When α-stannous oxide is calculated with GGA-PBE, the mass density is 5.89 g cm⁻³. In the lab, it shows a density of 6.45 g/cm³ (tetragonal, 298 K).